DFT results

With r2SCAN with HSE06 band edges, we obtain for Cl incorporated on the O sublattice (Cl_{O}) in Nb2P4O15 [P21] (2a site (0.16, 0.21, 0.32), most favorable growth conditions for the defect) (remark: further charges may be stable) a defect formation energy of the 0 charge state for E_F at the valence band edge of 0.81 eV.
With DFT-r2SCAN, we obtain for AgP2O6 [Cmcm] (at a temperature of 600 K) a lattice contribution to the thermal conductivity along a within one grain of size 100 nm of 1.7 W/m-K, a κ_L along b in a single 100 nm grain of 1.9 W/m-K and a lattice contribution to the thermal conductivity along c within one grain of size 100 nm of 4.6 W/m-K.
With DFT-r2SCAN, we obtain for stannite-type Cu2ZnSiS4 (remark: signs depend on the cell's orientation) a nonlinear optical coefficient d14 of -1.70 pm/V.
With r2SCAN+rVV10, we obtain for the BaO2 (110)/BeF2 (10-10) interface a work of separation of 0.73 J/m^2 and a shortest film–substrate distance of 1.58 Å.